monoclinic Sc3Pd7 (C2/m) / MACE-MPA-0 (machine-learned potential) / cell volume per atom: 16.7 Å3/atom
monoclinic In4Al4Se7S (Pm) / r²SCAN+rVV10 / mean nearest-neighbour (NN) separation for sulfur: 2.330 angstrom / mean nearest-neighbour (NN) separation for selenium: 2.357 angstrom
tetragonal Cs2TeCl4Br2 (I4/mmm) / PET-OMat-S (machine-learned potential) (remark: without LO-TO splitting) / highest-frequency Γ mode without LO–TO splitting: 256 1/cm
orthorhombic HfTi2Mo9 (Immm) / WC / calculated band-gap energy: 0.00 eV
monoclinic magnesium sesquicarbide (100) surface (C2/m), thickness t = 18.6 Å / N12-SX / IP: 4.22 eV
NbSnS3Se (P3m1) / r²SCAN+rVV10 / DOS within ~0.4 eV of EF: 0.334 states/eV per atom
trigonal Sc2ZrN3 (P-3m1), titanium substitutional on zirconium (Ti_Zr), site fraction 1/4 / r²SCAN / DOS within ~0.4 eV of EF: 0.193 states/eV per atom
tetragonal TaWN (P4/nmm) / LAK / DOS within ~0.4 eV of EF: 0.220 states/eV per atom
rhombohedral TaNb3W3Mo (R3m), neutral antisite molybdenum on the niobium sublattice (Mo_Nb) (next to 6 Nb and 2 W), periodic cell with 32 atoms / r²SCAN / average outward relaxation of the first-neighbor shell around the defect: -0.025 angstrom / largest displacement magnitude among host-lattice atoms: 0.029 angstrom
monoclinic disodium cyanamide (C2/m) / PBEsol / calculated minimum direct energy gap: 3.313 eV
orthorhombic Ga5Al3AsSb7 (Pmm2), neutral antisite gallium on the aluminum sublattice (Ga_Al) (site 2 of 3), periodic cell with 32 atoms / PBE0 / calculated widest gap in the density of states around EF: 1.532 eV / calculated ε(lowest unoccupied) − ε(highest occupied): 1.532 eV
trigonal Sr2CN2F2 (11-20) surface (P-3m1), thickness t = 10.0 Å / HISS / IP: 5.04 eV
MgCd3Hg2Te6 (P1), Zn substituting for Hg (site 1 of 2), 1 in 4 / SevenNet-0 (machine-learned potential) / ΔE_sub: -0.58 eV
monoclinic ScCuSeS (Cm) / PBEsol / mean high-frequency relative permittivity: 11.99 / zero-frequency electronic refractive index (directional average): 3.462
Mg2La3Ga9 (C2/m), neutral Mg interstitial, 28-atom cell, from the pure elements / HSE06 (remark: doubtful: it includes the strain energy of another functional's geometry) / formation energy: 0.67 eV
chromium triiodide, titanium substitutional on chromium (Ti_Cr) in a sheet, site fraction 1/8 / PBEsol / total spin moment per cell: 22 μB / max. atomic spin moment ms: 3.040 μB
ZrTiFe2 (P4/mmm), (110) surface, 4.3 Å film / PBEsol / DOS within ~0.2 eV of EF: 1.339 states/eV per atom / spin polarization around the Fermi energy: -45.20 % / max. atomic spin moment ms: 1.355 μB
Ta8Ni (I4/mmm) / r²SCAN / cell volume per atom: 17.2 Å3/atom
tetragonal Y3Cu2Al (P4/mmm) / LDA / DOS within ~0.4 eV of EF: 0.778 states/eV per atom
trigonal Zr8Ge2C3N3 (P-3m1), neutral zirconium monovacancy (V_Zr) (next to 6 N), periodic cell with 48 atoms / r²SCAN / DOS within ~0.4 eV of EF: 0.279 states/eV per atom
MgMo2Si2 (P4/mbm), (100) surface, 9.9 Å film / r²SCAN+SOC / DOS within ~0.2 eV of EF: 0.704 states/eV per atom
monoclinic In2Al3P5 (Cm), zinc substitutional on aluminum (Zn_Al) (site 2 of 3), site fraction 1/9 / PET-OMAD-S (machine-learned potential) / ΔE_sub: 1.11 eV
Fe3As (Pm-3n) / SCAN+rVV10 / DOS within ~0.4 eV of EF: 0.517 states/eV per atom / spin polarization around the Fermi energy: -48.13 % / max. atomic spin moment ms: 2.559 μB
hexagonal Mg5ZnGa2 (P63/mmc), calcium substitutional on magnesium (Ca_Mg) (4-fold site), site fraction 1/30 / PBEsol / ΔE_sub: -0.29 eV
orthorhombic Sc2HfNiCu2Al3 (010) surface (Amm2), thickness t = 6.0 Å / HISS / calculated band-gap energy: 0.00 eV
rhombohedral Pt2NiGe4 (11-20) surface (R-3m), thickness t = 3.9 Å / r²SCAN (remark: doubtful: the cells may differ in a second way, such as a distortion that only some of them made, so their differences needn't come from the stated change) / closest atom–atom distance: 2.292 angstrom
CoNi2, thin film exposing the (0001) face, ~12 Å slab cut parallel to {111} of the cubic parent structure, with Fe occupying the outermost Ni sites / PBEsol+DMFT / maximum long-time d-shell magnetic moment in the paramagnetic phase: 1.938 μB / maximum short-time (τ = 0) d-shell moment: 2.482 μB / quasiparticle mass enhancement 1/Z: 3.012
triclinic BaSiTe3 (100) surface (P-1), thickness t = 5.6 Å / SCAN+rVV10 / EA: 3.54 eV
orthorhombic ScIn2S4 (Imma), aluminum substitutional on indium (Al_In) (4-fold site), site fraction 1/8 / r²SCAN / unit-cell parameter a: 7.588 angstrom / b lattice parameter: 7.659 angstrom / lattice parameter c: 11.14 angstrom / avg. dopant–NN distance (4 neighbors): 2.296 angstrom / change in average atomic volume: -0.908 %
rhombohedral Sr2Pd6BSi (R-3m) / r²SCAN / unit-cell parameter a: 5.919 angstrom / lattice parameter c: 17.89 angstrom
cubic HfCrFeAl (F-43m), zinc substitutional on iron (Zn_Fe), site fraction 1/8 / r²SCAN / ΔE_sub: 1.55 eV
Sn2NiF6 (P-3), (10-10) surface, 10.1 Å film / PBEsol / max. atomic spin moment ms: 1.641 μB